N4 Ra1 Sr1 in #5; r2SCAN meta-GGA; resistivity times mean free path along worst axis 318 ×10⁻¹⁶ Ω m²
Au3 Ba1 Zn2 in #63; r2SCAN meta-GGA; quadrupole coupling size (Zn) 6.00 MHz; highest NQR line (Zn) 1.79 MHz